Crystal	Symmetry	Case	Functional	Separation of the neighboring carbon atoms pulled apart most under tensile loading to 12.5% strain [Å]	Separation of the neighboring carbon atoms pulled apart most under tensile loading to 15% strain [Å]	Separation of the neighboring carbon atoms pulled apart most under tensile loading to 17.5% strain [Å]
cubic carbon	#227	under uniaxial tension along [210], all other stress components relaxed	r²SCAN	1.662	1.691	1.721